MnGa2Sb2 [Ibam] by r²SCAN+rVV10 -> ΔE_f -0.13 eV/atom